{"compound": "a-InGaZnO4 cooled at a rate of 270 × 10¹² K/s", "system": "O atom (bonded to 1 Ga and 2 Zn at 1.89 to 1.96 Å), quenched sample no. 6, free of defects", "method": "r2SCAN with semicore states", "remark": "such values missed their lab check; a learned potential made the glass", "quadrupole coupling C_Q of ¹⁷O [MHz]": 5.39}